First-principles data

4H-SiC, interstitial Ta, 4H polytype, charge 0, spin 1/2, about C3v symmetry, nucleus: C with 4 Si at 1.86 to 1.88 Å, 3.72 Å from the atom with the most spin, mean of 3 alike | DD-PBE0 on HSE06 geometries | isotropic HFCC for ¹³C 9.80 MHz | ¹³C anisotropic hyperfine parameter b (A∥ = a + 2b) 0.57 MHz | ∫(ρ↑ − ρ↓) dV over the atom's Voronoi cell 0.006 electrons